Within r²SCAN+rVV10, LiTlUSe3 (space group Cmcm) is found to have an electron DOS effective mass of 5.0 m_e, an effective density of states for electrons at T = 300 K of 2.8e+20 per cm³, an energy of the next same-spin conduction band above the lowest conduction band of 0.00 eV, a hole effective mass of 4.5 m_e, a hole density-of-states effective mass of 3.7 m_e and an effective density of states for holes at T = 300 K of 1.8e+20 per cm³.
Ba2NiPuO6 (space group Fm-3m) was studied in r²SCAN+U, where its electron DOS effective mass equals 15 m_e, its effective density of states for electrons at T = 300 K equals 1.5e+21 per cm³, its energy of the next same-spin conduction band above the lowest conduction band equals 0.00 eV, its separation between Ec↑ and Ec↓ equals 0.71 eV, its hole effective mass equals 2.9 m_e and its hole density-of-states effective mass equals 1.7 m_e.
Within DFT (r2SCAN), monoclinic Tl2Pt(CN)4 (space group P21/c, monoclinic) is found to have an electron DOS effective mass of 2.8 m_e, an effective density of states for electrons at T = 300 K of 1.2e+20 per cm³, a spacing of the two lowest CBs of 0.00 eV, a hole effective mass of 2.9 m_e, a hole density-of-states effective mass of 5.3 m_e and an effective density of states for holes at T = 300 K of 3e+20 per cm³.
rhombohedral CsTl2V3F12 (space group R-3m, rhombohedral) was studied in r²SCAN+U, where its electron DOS effective mass equals 5.6 m_e, its effective density of states for electrons at T = 300 K equals 3.4e+20 per cm³, its energy of the next same-spin conduction band above the lowest conduction band equals 0.11 eV, its separation between Ec↑ and Ec↓ equals 1.32 eV, its hole effective mass equals 6.1 m_e and its hole density-of-states effective mass equals 5.0 m_e.
Within r²SCAN+rVV10, monoclinic C4H9N (space group P21/c, monoclinic) is found to have an electron DOS effective mass of 1.3 m_e, an effective density of states for electrons at T = 300 K of 3.5e+19 per cm³, a spacing of the two lowest CBs of 0.71 eV, a hole effective mass of 3.4 m_e, a hole density-of-states effective mass of 5.1 m_e and an effective density of states for holes at T = 300 K of 2.9e+20 per cm³.
Within DFT (r2SCAN), trigonal Sr2CdZnO2Se2 (space group P3m1, trigonal) is found to have an electron DOS effective mass of 0.23 m_e, an effective density of states for electrons at T = 300 K of 2.7e+18 per cm³, a spacing of the two lowest CBs of 0.72 eV, a hole effective mass of 1.0 m_e, a hole density-of-states effective mass of 2.3 m_e and an effective density of states for holes at T = 300 K of 8.9e+19 per cm³.
Within DFT (r2SCAN), monoclinic Ag2NiCr2S6 (space group C2/m, monoclinic) is found to have an electron DOS effective mass of 3.0 m_e, an effective density of states for electrons at T = 300 K of 1.3e+20 per cm³, an energy of the next same-spin conduction band above the lowest conduction band of 0.02 eV, a hole effective mass of 1.5 m_e, a hole density-of-states effective mass of 1.8 m_e and an effective density of states for holes at T = 300 K of 5.9e+19 per cm³.
Within DFT (r2SCAN), KLaF4 (space group Pnma) is found to have an electron DOS effective mass of 34 m_e, an effective density of states for electrons at T = 300 K of 5.1e+21 per cm³, a spacing of the two lowest CBs of 0.00 eV, a hole effective mass of 18 m_e, a hole density-of-states effective mass of 19 m_e and an effective density of states for holes at T = 300 K of 2.1e+21 per cm³.